Calculations on orthorhombic V12Al3Sn (Pmmm, no. 47) with r2SCAN yield a calculated electronic band gap Eg with SOC included of 0.00 eV. Calculations on monoclinic C6H8CuIN2 (P21/c, no. 14) with r²SCAN+rVV10 yield a conduction-band effective mass of 3.10 m0. With r²SCAN+U, we obtain for monoclinic Eu2VO4 (C2/m, no. 12) a resistivity–mean free path product along the worst axis of 109 ×10⁻¹⁶ Ω m² and a transport spin polarisation of 100 %. With r²SCAN+rVV10, we obtain for monoclinic Rb6Au2Br3Cl (C2/m, no. 12) an atomic volume of 39.3 Å³/atom. With r2SCAN, we obtain for Ca5PdZn4 (P4/mmm) a bare conduction-electron plasma energy Ep of 5.36 eV, a smallest principal Drude plasma energy ħω_p of 4.79 eV, a lowest plasmon frequency of 9.80 eV, a −ε1/ε2 at 633 nm of 1.5, a solar absorptance αs (opaque) of 29 % and a T_vis of a 10 nm film of 50 %. Calculations on tetragonal TaCoGa5 (P4/mmm, no. 123) with r2SCAN yield a CIE 1976 lightness of 76, a CIE a* of 0.00, a CIELAB b* of 0.00 and a CIELAB chroma C* of 0.00. Calculations on hexagonal La3Mg3PdAu2 (P-62m, no. 189) with r2SCAN yield a Mg quadrupolar coupling constant CQ (absolute value) of 2.41 MHz and a highest nuclear quadrupole resonance frequency of magnesium of 0.679 MHz. Calculations on Ho2Mo3Si4 (P21/c) with r2SCAN yield an E_form of -0.71 eV atom⁻¹. With r2SCAN, we obtain for Zr3N2 (R-3c) a number of 4d electrons per zirconium atom in filled states of 2.7, a mean energy of the filled zirconium 4d states measured from the Fermi level of -2.38 eV, a number of 2p electrons per nitrogen atom in filled states of 4.1 and a mean energy of the filled nitrogen 2p states measured from the Fermi level of -4.54 eV. With r2SCAN, we obtain for orthorhombic La3AlSn2 (Pnma, no. 62) a number of 5s electrons per tin atom in filled states of 1.3, a mean energy of the filled tin 5s states measured from the Fermi level of -7.29 eV, a number of 5p electrons per tin atom in filled states of 2.9 and a mean energy of the filled tin 5p states measured from the Fermi level of -1.90 eV. With r2SCAN, we obtain for Ca8In2Ga (C2/m) a number of 5s electrons per indium atom in filled states of 1.6, a mean energy of the filled indium 5s states measured from the Fermi level of -5.33 eV, a number of 5p electrons per indium atom in filled states of 4.0, a mean energy of the filled indium 5p states measured from the Fermi level of -1.20 eV, a number of 4s electrons per gallium atom in filled states of 1.6 and a mean energy of the filled gallium 4s states measured from the Fermi level of -5.87 eV. With r2SCAN, we obtain for tetragonal CeNi9Si2 (I41/amd, no. 141) an ε″ (interband, 0.5 eV) of 77, an ε″ (interband, 0.75 eV) of 80, an ε″ (interband, 1 eV) of 66, an ε″ (interband, 1.25 eV) of 53, an ε″ (interband, 1.5 eV) of 42 and an ε″ (interband, 2 eV) of 25.